Simulation summary

underdense amorphous InGaZnO4 of density 4.75 g/cm³, Ga atom (bonded to 5 O; 3.94 Å from the defect) at interstitial H (charge -1; as a hydroxyl; nearest metals Ga at 2.4 Å, Zn at 2.6 Å, In at 2.6 Å, Ga at 3.0 Å and Ga at 3.1 Å) by LAK on r²SCAN geometries (remark: such values missed their lab check; a learned potential made the glass; metals trap two of the electrons, and in HSE06 such forms are almost never as stable as charge +1; includes a lasting rearrangement of the glass) -> ⁷¹Ga QCC (C_Q) -8.4 MHz